MgNb$_4$Ru$_5$ (P4/mmm); r²SCAN; ω$_p$: 3.62 eV; RMS Fermi velocity: 3.25 ×10⁵ m/s; ρ·λ: 14.0 ×10⁻¹⁶ Ω m²; minimum plasma frequency: 1.62 eV; maximum plasma frequency: 4.28 eV; resistivity scaling figure of merit ρλ for the best axis: 10.1 ×10⁻¹⁶ Ω m²